First-principles data

monoclinic zirconium oxide, Sb-on-Zr substitution (SbZr), charge 0, spin 1/2, about C1 symmetry, nucleus: O with 1 Sb at 2.04 Å and 2 Zr at 2.09 to 2.17 Å, 2.04 Å from the atom with the most spin / DD-PBE0 on HSE06 geometries (remark: this charge is never the stable one) / isotropic ¹⁷O hyperfine coupling a: -65.0 MHz / axial ¹⁷O hyperfine coupling b (A∥ = a + 2b): -14.6 MHz / quadrupole coupling eQVzz/h of ¹⁷O: -4.56 MHz / net spin on the atom (in its Voronoi cell): 0.089 electrons
amorphous In-Ga-Zn oxide (In:Ga:Zn = 1:1:4), Zn atom (bonded to 4 O; 3.97 Å from the defect) at interstitial H (charge +1; as a hydroxyl; nearest metals Zn at 2.5 Å, Zn at 2.5 Å, Zn at 2.6 Å, Zn at 2.7 Å and Ga at 3.2 Å) / r2SCAN (remark: such values missed their lab check; a learned potential made the glass) / quadrupole coupling C_Q of ⁶⁷Zn: -19.4 MHz / field-gradient asymmetry η: 0.78
NH adlayer on the Si-terminated (10-11) surface of hexagonal MoSi2, simulation cell of 1.07 nm² in the surface plane / RPBE//rev-vdW-DF2 (remark: not checked against measurements; the surface itself rearranges; at best metastable in rev-vdW-DF2) / mean formation energy per adsorbate (18.7 per nm², against NH3(g) and H2(g)): 0.39 eV
elemental silicon, complex of substitutional C and substitutional As (CSi–AsSi), minimum-energy configuration at every charge state / HSE06 (remark: the pair may not be bound) / relaxation volume (charge +1, Fermi level at the valence band top): -21.5 Å³ / relaxation volume (charge +1, Fermi level at the conduction band bottom): -24.3 Å³ / slope of the formation energy with tensile biaxial strain in the (001) plane (charge +1, Fermi level at the valence band top): 165 meV/% / slope of the formation energy with tensile strain under uniaxial stress along [110] (charge +1, Fermi level at the valence band top, minimum over orientations): 73 meV/% / slope of the formation energy with tensile strain under uniaxial stress along [110] (charge +1, Fermi level at the valence band top, maximum over orientations): 82 meV/%